r²SCAN gives gallium-site lithium in Ga1 Mg1 Pd2 (space group #123) (substituted fraction x = 1/8) a density of states within about 0.4 eV of the Fermi level of 0.369 states/eV per atom.